Calculated properties

Compound & Case & Method & Remark & Φ$_{coated}$ − Φ$_{uncoated}$ [eV] \\
\hline
clean copper (100) surface & ordered monolayer of the thiol C10H5F17S (R-SH → RS* + ½ H2, R = 1H,1H,2H,2H-perfluorodecyl), surface density 2.63 molecules per nm², 1 in each cell & optB88-vdW on rev-vdW-DF2 geometries & this kind of calculation missed its lab check; without the metal adatoms that real thiolates bind; such changes were mostly too negative; noisy by about 0.05 eV & -0.90 \\